Computed values

We ran r2SCAN+rVV10 on an O atom (bonded to C; one of 3 alike) of intact adsorbed Cr(CO)6 on Mo(110) (clean surface) (coverage 0.89 per nm²) and found that its O-C bond distance is 1.14 Å and its perpendicular height above the outermost heavy atom of the adsorbate-free substrate is 4.2 Å.